First-principles data

At the r2SCAN level, Fe15Pd in Pm-3m (remark: metallic, and in good metals electrons carry most of the heat) shows an electronic thermal conductivity by Wiedemann Franz at 300 K (PBEsol) of 61 W/(m K), a bulk over shear modulus of 2.70, a longitudinal sound speed of 5.73 km/s, a transverse sound speed of 2.85 km/s, a mean sound speed of 3.20 km/s, a Debye temperature of 417 K and a minimum lattice thermal conductivity of 1.2 W/(m K).